First-principles data

compound, space group, theory, computed bandgap [eV], lab value
CaSnO3, Pnma, "HSE06, corrected for spin-orbit coupling", 4.2, band gap = 4.4 eV (orthorhombic perovskite)